{"compound": "the gas-phase reaction Mo(PhMe)2 → Mo(PhMe) + PhMe", "method": "a collision-limit estimate on ωB97M(2)//PBE0-D3(BJ) with Lindemann falloff", "remark": "not checked against measurements", "log10 of an upper bound on the rate constant in s⁻¹ (300 °C, in 100 Pa of N2)": -14.6}
{"compound": "gas-phase reaction CH3CH2CCH → CH3CHCCH + H", "method": "a collision-limit estimate on CCSD(T)//PBE0-D3(BJ) with Lindemann falloff", "remark": "not checked against measurements", "log10 of an upper bound on the rate constant in s⁻¹ (300 °C, in 100 Pa of N2)": -16.6}
{"compound": "gas-phase reaction RuI3 → RuI2 + I", "method": "a collision-limit estimate on PBE0-D3(BJ) with Lindemann falloff", "remark": "not checked against measurements; spin-orbit coupling is treated only roughly", "log10 of an upper bound on the rate constant in s⁻¹ (300 °C, in 100 Pa of N2)": -2.7}
{"compound": "gas-phase reaction RhCp(CO)2 → Rh(CO)2 + Cp", "method": "a collision-limit estimate on ωB97M(2)//PBE0-D3(BJ) with Lindemann falloff", "remark": "not checked against measurements; far from the other functionals", "log10 of an upper bound on the rate constant in s⁻¹ (300 °C, in 100 Pa of N2)": -17.1}
{"compound": "gas-phase reaction cyclo[C(CH3)(SiCl3)CHCHCHCH] → MeCp + SiCl3", "method": "a collision-limit estimate on ωB97M(2)//PBE0-D3(BJ) with Lindemann falloff", "remark": "not checked against measurements", "log10 of an upper bound on the rate constant in s⁻¹ (300 °C, in 100 Pa of N2)": -7.7}
{"compound": "gas-phase reaction TaBr5 → TaBr4 + Br", "method": "a collision-limit estimate on r2SCAN-D4//PBE0-D3(BJ) with Lindemann falloff", "remark": "not checked against measurements", "log10 of an upper bound on the rate constant in s⁻¹ (300 °C, in 100 Pa of N2)": -8.8}
{"compound": "gas-phase reaction Rh(cod)Cp → Rh(cod) + Cp", "system": "cod: 1,5-cyclooctadiene", "method": "a collision-limit estimate on PBE0-D3(BJ) with Lindemann falloff", "remark": "not checked against measurements", "log10 of an upper bound on the rate constant in s⁻¹ (300 °C, in 100 Pa of N2)": -14.2}
{"compound": "gas-phase reaction Mo(PhMe)2 → Mo(cyclo[C(CH2)CHCHCHCHCH])(PhMe) + H", "method": "a collision-limit estimate on ωB97M(2)//PBE0-D3(BJ) with Lindemann falloff", "remark": "not checked against measurements", "log10 of an upper bound on the rate constant in s⁻¹ (300 °C, in 100 Pa of N2)": -17.1}
{"compound": "the gas-phase reaction Al(iPr-amd)I2 → Al(CH3CH(CH3)NC(CH3)NCHCH3)I2 + CH3", "system": "iPr-amd: N,N'-diisopropylacetamidinate", "method": "a collision-limit estimate on CCSD(T)//PBE0-D3(BJ) with Lindemann falloff", "remark": "not checked against measurements", "log10 of an upper bound on the rate constant in s⁻¹ (300 °C, in 100 Pa of N2)": -10.2}
{"compound": "gas-phase reaction cyclo[C(CH3)CH2CH2CH2CH2CH] → cyclo[C(CH3)CHCH2CH2CH2CH] + H", "method": "a collision-limit estimate on r2SCAN-D4//PBE0-D3(BJ) with Lindemann falloff", "remark": "not checked against measurements", "log10 of an upper bound on the rate constant in s⁻¹ (300 °C, in 100 Pa of N2)": -12.3}
{"compound": "gas-phase reaction AlBrI2 → AlI2 + Br", "method": "a collision-limit estimate on CCSD(T)//PBE0-D3(BJ) with Lindemann falloff", "remark": "not checked against measurements", "log10 of an upper bound on the rate constant in s⁻¹ (300 °C, in 100 Pa of N2)": -22.7}
{"compound": "gas-phase reaction SiF(CH3)3 → SiF(CH3)2 + CH3", "method": "a collision-limit estimate on ωB97M(2)//PBE0-D3(BJ) with Lindemann falloff", "remark": "not checked against measurements", "log10 of an upper bound on the rate constant in s⁻¹ (300 °C, in 100 Pa of N2)": -17.8}
{"compound": "gas-phase reaction Al(iPr-amd)I2 → AlHI2 + CH3CH(CH3)NC(CH3)NC(CH3)CH3", "system": "iPr-amd: N,N'-diisopropylacetamidinate", "method": "transition-state theory on CCSD(T)//PBE0-D3(BJ) with Lindemann falloff", "remark": "the same calculation in ωB97M-V missed its lab check on main-group rates; the saddle lies below the separated products; a bond opens before this saddle, over an unknown barrier", "log10 of an upper bound on the rate constant in s⁻¹ (300 °C, in 100 Pa of N2)": -7.9}
{"compound": "gas-phase reaction Al(N(CH3)2)2(acac) → Al(N(CH3)2)(acac) + N(CH3)2", "system": "acac: acetylacetonate", "method": "a collision-limit estimate on ωB97M(2)//PBE0-D3(BJ) with Lindemann falloff", "remark": "not checked against measurements", "log10 of an upper bound on the rate constant in s⁻¹ (300 °C, in 100 Pa of N2)": -14.1}
{"compound": "the gas-phase reaction Cu(dmap)2 → Cu(CH3N(CH3)CH2CHO)(dmap) + CH3", "system": "dmap: 1-dimethylamino-2-propoxide", "method": "a collision-limit estimate on ωB97M-V//PBE0-D3(BJ) with Lindemann falloff", "remark": "not checked against measurements; a species has a lower, rearranged form", "log10 of an upper bound on the rate constant in s⁻¹ (300 °C, in 100 Pa of N2)": -5.3}
{"compound": "gas-phase reaction Ru(cymene)(chd) → Ru(chd) + cymene", "system": "chd: 1,3-cyclohexadiene, cymene: p-cymene", "method": "a collision-limit estimate on ωB97M-V//PBE0-D3(BJ) with Lindemann falloff", "remark": "not checked against measurements; unsure, as CCSD(T) disagrees", "log10 of an upper bound on the rate constant in s⁻¹ (300 °C, in 100 Pa of N2)": -7.8}
{"compound": "gas-phase reaction Si(CH3)3(N(C(CH3)(NCH(CH3)2))(CH(CH3)2)) → Si(CH3)3(N(C(CH3)(NCHCH3))(CH(CH3)2)) + CH3", "method": "a collision-limit estimate on ωB97M-V//PBE0-D3(BJ) with Lindemann falloff", "remark": "not checked against measurements", "log10 of an upper bound on the rate constant in s⁻¹ (300 °C, in 100 Pa of N2)": -8.5}
{"compound": "the gas-phase reaction Ni(CH2CHCH2)Cp → NiHCp + CH2CCH2", "method": "transition-state theory on ωB97M-V//PBE0-D3(BJ) with Lindemann falloff", "remark": "this method missed its lab check on main-group rates; the saddle lies below the separated products; unsure, as CCSD(T) disagrees; a bond opens before this saddle, over an unknown barrier; the products need a change of spin", "log10 of an upper bound on the rate constant in s⁻¹ (300 °C, in 100 Pa of N2)": -2.6}
{"compound": "the gas-phase reaction Al(dmap)Cl2 → Al(CH3NCH2CH(CH3)O)Cl2 + CH3", "system": "dmap: 1-dimethylamino-2-propoxide", "method": "a collision-limit estimate on ωB97M(2)//PBE0-D3(BJ) with Lindemann falloff", "remark": "not checked against measurements", "log10 of an upper bound on the rate constant in s⁻¹ (300 °C, in 100 Pa of N2)": -11.3}
{"compound": "gas-phase reaction Mo((CH3)3CN)2Cl2 → Mo(CH3C(CH3)N)((CH3)3CN)Cl2 + CH3", "method": "a collision-limit estimate on ωB97M-V//PBE0-D3(BJ) with Lindemann falloff", "remark": "not checked against measurements", "log10 of an upper bound on the rate constant in s⁻¹ (300 °C, in 100 Pa of N2)": -2.6}
{"compound": "the gas-phase reaction CoF2 → CoF + F", "method": "a collision-limit estimate on CCSD(T)//PBE0-D3(BJ) with Lindemann falloff", "remark": "not checked against measurements; the program warned about an electronic state; a large T1 diagnostic", "log10 of an upper bound on the rate constant in s⁻¹ (300 °C, in 100 Pa of N2)": -37.0}
{"compound": "gas-phase reaction CH3CHCH2 → CH2CHCH2 + H", "method": "a collision-limit estimate on ωB97M-V//PBE0-D3(BJ) with Lindemann falloff", "remark": "not checked against measurements", "log10 of an upper bound on the rate constant in s⁻¹ (300 °C, in 100 Pa of N2)": -16.9}
{"compound": "gas-phase reaction Al(Me-amd)(CH3)2 → AlH(CH3)2 + CH3NC(CH3)NCH2", "system": "Me-amd: N,N'-dimethylacetamidinate", "method": "transition-state theory on CCSD(T)//ωB97M-V with Lindemann falloff", "remark": "the same calculation in ωB97M-V missed its lab check on main-group rates; the saddle lies below the separated products; a bond opens before this saddle, over an unknown barrier", "log10 of an upper bound on the rate constant in s⁻¹ (300 °C, in 100 Pa of N2)": -8.7}
{"compound": "gas-phase reaction Ir(EtCp)(cod) → Ir(cyclo[C(CH2)CHCHCHCH])(cod) + CH3", "system": "cod: 1,5-cyclooctadiene", "method": "a collision-limit estimate on PBE0-D3(BJ) with Lindemann falloff", "remark": "not checked against measurements", "log10 of an upper bound on the rate constant in s⁻¹ (300 °C, in 100 Pa of N2)": -10.6}
{"compound": "gas-phase reaction Ir(acac)(cod) → Ir(cyclo[CH2CH2CHCHCH2CHCHCH])(acac) + H", "system": "acac: acetylacetonate, cod: 1,5-cyclooctadiene", "method": "a collision-limit estimate on ωB97M-V//PBE0-D3(BJ) with Lindemann falloff", "remark": "not checked against measurements", "log10 of an upper bound on the rate constant in s⁻¹ (300 °C, in 100 Pa of N2)": -17.2}
{"compound": "gas-phase reaction CH3F → CH2F + H", "method": "a collision-limit estimate on ωB97M-V//PBE0-D3(BJ) with Lindemann falloff", "remark": "not checked against measurements", "log10 of an upper bound on the rate constant in s⁻¹ (300 °C, in 100 Pa of N2)": -24.9}
{"compound": "gas-phase reaction ScCp2Cl → ScCpCl + Cp", "method": "a collision-limit estimate on r2SCAN-D4//PBE0-D3(BJ) with Lindemann falloff", "remark": "not checked against measurements", "log10 of an upper bound on the rate constant in s⁻¹ (300 °C, in 100 Pa of N2)": -15.5}
{"compound": "gas-phase reaction MoBr3 → MoBr2 + Br", "method": "a collision-limit estimate on PBE0-D3(BJ) with Lindemann falloff", "remark": "not checked against measurements", "log10 of an upper bound on the rate constant in s⁻¹ (300 °C, in 100 Pa of N2)": -15.8}
{"compound": "the gas-phase reaction SiH3N(C(CH3)(NCH(CH3)2))(CH(CH3)2) → SiH3N(C(CH3)(NCHCH3))(CH(CH3)2) + CH3", "method": "a collision-limit estimate on r2SCAN-D4//PBE0-D3(BJ) with Lindemann falloff", "remark": "not checked against measurements", "log10 of an upper bound on the rate constant in s⁻¹ (300 °C, in 100 Pa of N2)": -5.5}
{"compound": "gas-phase reaction MoOBr2 → MoBr2 + O", "method": "a collision-limit estimate on r2SCAN-D4//PBE0-D3(BJ) with Lindemann falloff", "remark": "not checked against measurements", "log10 of an upper bound on the rate constant in s⁻¹ (300 °C, in 100 Pa of N2)": -45.0}
{"compound": "gas-phase reaction Ni(CH2CHCH2)Cp → Ni(CH2CHCH2) + Cp", "method": "a collision-limit estimate on ωB97M(2)//PBE0-D3(BJ) with Lindemann falloff", "remark": "not checked against measurements; far from the other functionals", "log10 of an upper bound on the rate constant in s⁻¹ (300 °C, in 100 Pa of N2)": -23.7}
{"compound": "gas-phase reaction AlCl3 → AlCl2 + Cl", "method": "a collision-limit estimate on ωB97M-V//PBE0-D3(BJ) with Lindemann falloff", "remark": "not checked against measurements", "log10 of an upper bound on the rate constant in s⁻¹ (300 °C, in 100 Pa of N2)": -30.4}